Simulation summary

GGA-PBEsol predicts that Rh substituting for Ir in CrIrGa2 (Fm-3m) (1 in 8) has a density of states within about 0.4 eV of the Fermi level of 0.637 states/eV per atom, a spin polarisation near the Fermi level of -27.14 %, a net spin moment of the cell of 23.39 μB and a largest spin moment on one atom of 2.802 μB.

HSE predicts that In7GeN6As2 (P1, #1) (middle pair) (remark: doubtful) has a density of states within about 0.4 eV of the Fermi level of 0.123 states/eV per atom.

GGA-PBEsol gives Fe substituting for Co in MgCo2P2 (I4/mmm) (1 in 10) a density of states within about 0.4 eV of the Fermi level of 0.541 states/eV per atom.

rMS-RPBEl predicts that a neutral H interstitial in NiAg8 (I4/mmm) (27-atom cell) has a density of states within about 0.4 eV of the Fermi level of 0.346 states/eV per atom.